Calculations on Cl2 on the bare (111) surface of bixbyite In2O3 (not dissociated, surface concentration 0.56E14 cm-2) with r²SCAN+rVV10 (remark: at best metastable, as a reacted form is lower in r2SCAN+rVV10) yield a shortest bond from adsorbate Cl to surface In of 2.72 Å and a largest change in Cl-Cl bond length on adsorption of 0.071 Å.